First-principles data

MnFe2Co(110) (Pmm2, no. 25), t_film = 5.7 Å / PBEsol / DOS within ~0.2 eV of EF 1.359 states/eV per atom / highest spin magnetic moment among all atomic sites 3.376 Bohr magnetons
V5GaAl2 (I4/mmm, no. 139) / HSE06 / DOS within ~0.2 eV of EF 0.509 states/eV per atom
RuIrO4(110) (I41md, no. 109), t_film = 11.2 Å / PBEsol / DOS within ~0.2 eV of EF 0.652 states/eV per atom
Ti4IrAu (P4/mmm, no. 123) / r²SCAN / DOS within ~0.2 eV of EF 0.452 states/eV per atom
BaCa3Pd, (10-10) film, about 14 Å thick (on the ordered crystal's own axes) / r²SCAN / DOS within ~0.2 eV of EF 0.881 states/eV per atom
ScPd4Ga2Al(10-10) (R-3m, no. 166), t_film = 6.3 Å / SOGGA / DOS within ~0.2 eV of EF 0.544 states/eV per atom
CoCrP2 (Pmc21) / PBEsol / DOS within ~0.2 eV of EF 0.572 states/eV per atom / spin polarization around the Fermi energy -12.98 % / polycrystalline shear modulus in the Voigt-Reuss-Hill approximation 129.3 GPa / Hill-averaged Young's modulus 321.1 GPa / highest spin magnetic moment among all atomic sites 0.760 Bohr magnetons / Poisson's ratio (Hill) 0.241
CaLaSe2(001) (I41/amd, no. 141), t_film = 8.9 Å / r²SCAN (remark: doubtful: the k-mesh, or the interpolation on it, may be too coarse) / DOS within ~0.2 eV of EF 0.310 states/eV per atom